With PBE0-D3(BJ)//ωB97X-D3(BJ), we obtain for the gas-phase dissociative ionization e⁻ + Zr(OEt)4 → Zr(OEt)3 + OEt⁺ (rearranged) + 2 e⁻ (remark: not checked against measurements) a thermodynamic threshold energy at 0 K of 11.04 eV.

Calculations on the gas-phase electron-impact dissociative ionization e + AsH2(SiH3) → AsH2⁺ + SiH3 + 2e with PBE0-D3(BJ)//ωB97X-D3(BJ) (remark: not checked against measurements) yield a thermodynamic threshold energy at 0 K of 12.22 eV.

Calculations on the gas-phase dissociative ionization e⁻ + Ta(NH2)5 → Ta(NH2)4⁺ + NH2 + 2 e⁻ with r2SCAN-D4//ωB97X-D3(BJ) (remark: not checked against measurements) yield a thermodynamic threshold energy at 0 K of 8.37 eV.

Calculations on the gas-phase ion-pair formation e⁻ + TaCl4(dmp) → TaCl4⁻ + dmp⁺ (rearranged) + e⁻ (dmp: 3-dimethylaminopropyl) with ωB97M-V//ωB97X-D3(BJ) (remark: not checked against measurements; a ground state's spin is unsure) yield a thermodynamic threshold energy at 0 K of 6.22 eV.

Calculations on the gas-phase ion-pair formation e⁻ + Mo(NH3) → Mo⁻ + NH3⁺ + e⁻ with ωB97M-V//ωB97X-D3(BJ) (remark: not checked against measurements; a ground state's spin is unsure) yield a thermodynamic threshold energy at 0 K of 9.70 eV.

Calculations on the gas-phase dissociative ionization e⁻ + ZnEtBr → ZnBr⁺ + C2H5 + 2 e⁻ with r2SCAN-D4//ωB97X-D3(BJ) (remark: not checked against measurements) yield a thermodynamic threshold energy at 0 K of 11.56 eV.

Calculations on the gas-phase dissociative electron attachment e⁻ + ZnMe(OH) → ZnMe⁻ + OH with ωB97M-V//ωB97X-D3(BJ) (remark: not checked against measurements) yield a thermodynamic threshold energy at 0 K of 3.56 eV.

Calculations on the reaction ZrHCl2(g) + e⁻ → ZrCl2⁺(g) + H(g) + 2e⁻ with PBE0-D3(BJ)//ωB97X-D3(BJ) (remark: not checked against measurements) yield a thermodynamic threshold energy at 0 K of 10.18 eV.

Calculations on the gas-phase ion-pair formation e⁻ + V(O)H3 → V(O)H2⁺ (rearranged) + H⁻ + e⁻ with B2GP-PLYP-D3(BJ)//ωB97X-D3(BJ) (remark: not checked against measurements) yield a thermodynamic threshold energy at 0 K of 9.17 eV.

With ωB97M-V//ωB97X-D3(BJ), we obtain for the WF2(OH) + F⁻ channel of DEA to gaseous WF3(OH) (remark: not checked against measurements; a ground state's spin is unsure) a thermodynamic threshold energy at 0 K of 2.24 eV.

Calculations on the gas-phase dissociative electron attachment e⁻ + MoCpMe(CO) → MoCp(CO)⁻ + CH3 with B2GP-PLYP-D3(BJ)//ωB97X-D3(BJ) (remark: not checked against measurements; a ground state's spin is unsure) yield a thermodynamic threshold energy at 0 K of 1.67 eV.

With ωB97M-V//ωB97X-D3(BJ), we obtain for the gas-phase dissociative ionization e⁻ + Ru(C6H6)(chd) → Ru(C6H6)⁺ + chd + 2 e⁻ (chd: 1,3-cyclohexadiene) (remark: not checked against measurements) a thermodynamic threshold energy at 0 K of 9.53 eV.

Calculations on the gas-phase dissociative electron attachment e⁻ + Ti(NMe2)2(OH) → Ti(NMe2)2 + OH⁻ with B2GP-PLYP-D3(BJ)//ωB97X-D3(BJ) (remark: not checked against measurements) yield a thermodynamic threshold energy at 0 K of 3.57 eV.

Calculations on the gas-phase DEA pathway from Ca(O2CH)2 to the fragment anion O2CH⁻ and its neutral counterpart Ca(O2CH) with r2SCAN-D4//ωB97X-D3(BJ) (remark: not checked against measurements) yield a thermodynamic threshold energy at 0 K of 2.30 eV.

With r2SCAN-D4//ωB97X-D3(BJ), we obtain for the gas-phase ion-pair formation e⁻ + disilazane → SiH3NHSiH2⁺ + H⁻ + e⁻ (remark: not checked against measurements) a thermodynamic threshold energy at 0 K of 9.76 eV.

Calculations on the gas-phase dissociative ionization e⁻ + In(OMe)2 → In(OMe) + OCH3⁺ (rearranged) + 2 e⁻ with r2SCAN-D4//ωB97X-D3(BJ) (remark: not checked against measurements) yield a thermodynamic threshold energy at 0 K of 8.63 eV.